Calculated properties

According to r²SCAN+rVV10, the etch step F2(g) → F (on a further Si) + F (on the site's neighbour Si and the site's own Si), with the surface's Si-Si (the named bond) parted (the first reaction of F2 near the Si-Si back bond of (*Ge)(*Si)(*SiF)SiF; Ge in place of one of the site's Si neighbours) on Si(100)-(2×1), with one F on each dimer atom (1.18 nm² cell) (remark: not checked against measurements) has a reactant adsorption energy (negative if bound) of -0.23 eV and a reaction energy ΔE<sub>r</sub> (product relative to isolated reactants) of -5.85 eV. At the HSE06-D3(BJ)//r²SCAN+rVV10 level, the etch step (*O)3SiF + HF(g) → (*O)2SiF2 + *OH (HF breaking the Si-O back bond, with a neighbouring group of the surface as the proton's relay) on amorphous SiO2 with 4.1 OH per nm² (at a site where one Si atom starts bonded to F at 1.59, O at 1.60, O at 1.63, O at 1.63 Å, 1.45 nm² cell) (remark: not checked against measurements; one patch of a glass that a learned potential made; one site of one small amorphous model; the reference surface relaxed to a lower form; the surface is metastable, as it has a lower form) shows an adsorption energy before reaction (negative if bound) of -0.59 eV, a ΔE from the separated reactants to the product of -1.38 eV and a reaction energy from the separated reactants to the product, at the best site found of -1.54 eV. According to ωB97M-V//r²SCAN+rVV10, the reaction GeH2(g) + H* → GeH3* (insertion in a surface bond) at a surface Ge atom next to Si on H-terminated Si(001)-(2×1) (lateral cell area of 2.36 nm²) (remark: not checked against measurements) has an adsorption energy before reaction (negative if bound) of -0.88 eV and a ΔE<sub>rxn</sub> from the separated reactants to the product of -2.14 eV. According to HSE06-D3(BJ)//r²SCAN+rVV10 with a CCSD(T) cluster correction, the etch step (*N)2(*NH)SiCl + HF(g) → (*N)2(*NH)SiF + HCl(g) (HF replacing Cl) on (0001) face of beta-Si<sub>3</sub>N<sub>4</sub> bearing 6.0 chlorine atoms and 6.0 NH groups per square nanometer (1.50 nm² slab model) (remark: not checked against measurements) has a reactant adsorption energy (negative if bound) of -0.13 eV, an E<sub>rxn</sub> (non-interacting products minus non-interacting reactants) of -0.56 eV, a ΔE<sub>rxn</sub> from isolated reactants to adsorbed products (before desorption) of -0.79 eV and a desorption energy E<sub>des</sub> of the volatile product of 0.22 eV. According to r²SCAN+rVV10, the reaction Ge-H* + Hf(NEtMe)4 → Ge-Hf(NEtMe)3* + HNEtMe (ligand exchange on a hydrogen-ended surface) on Ge(100)-(2×1), with one H on each dimer atom (1.28 nm² cell) (remark: not checked against measurements) has an adsorption energy before reaction (negative if bound) of -0.84 eV, a reaction energy with both reactants and products at infinite separation of -0.56 eV, an energy of reaction from isolated reactants to adsorbed products, before any product desorbs of -0.98 eV and a desorption energy E<sub>des</sub> (gaseous product) of 0.41 eV.